First-principles data

Formula	Symmetry	Method	Result
C<sub>15</sub>H<sub>18</sub>Cl<sub>2</sub>O<sub>3</sub>	P-1	r2SCAN+rVV10	mean atomic volume 9.5 A^3/atom
CuFeAsO6	C2/c	r2SCAN+U	occupation n_4p per As atom 1.1; DOS-weighted average of E − E<sub>VBM</sub> over occupied As 4p states -5.54 eV; occupation n_2p per O atom 4.9; DOS-weighted average of E − E<sub>VBM</sub> over occupied O 2p states -2.93 eV